Crystal; System; Functional; Remark; Reaction energy ΔE for converting the hydride to OH beside two trapped electrons in the -1 charge state [eV]
amorphous indium titanium oxide (In:Ti = 5:1 in atomic ratio) with interstitial hydrogen; mean over sites; HSE; "a learned potential made the glass; not checked against measurements; some of its traps are shallow in r2SCAN, and may ionise in a larger cell"; -0.64
amorphous indium magnesium oxide (In:Mg = 5:1 in atomic ratio) with interstitial hydrogen; mean over sites; HISS; "a learned potential made the glass; not checked against measurements; some of its traps are shallow in r2SCAN, and may ionise in a larger cell"; -0.24